hydroxylated monoclinic ZrO2(-111), with 4.5 bridging OH per nm², surface Zr atom (bonded to 6 O, and to N of the adsorbate; 1.6 Å below the adsorbate-free surface's top heavy atom) beside intact adsorbed 1,2,4-triazole, coverage 0.75 per nm²; r2SCAN ΔSCF on r2SCAN+rVV10 geometries (remark: its lab check passed, but had no case like this; less sure for a transition metal in a compound); core-level Zr 3d5/2 binding-energy shift (relative to the substrate's own line) -0.22 eV; initial-state part of the Zr 3d5/2 shift (relative to the substrate's own line) -0.33 eV; final-state (screening) part of the Zr 3d5/2 shift (relative to the substrate's own line) 0.11 eV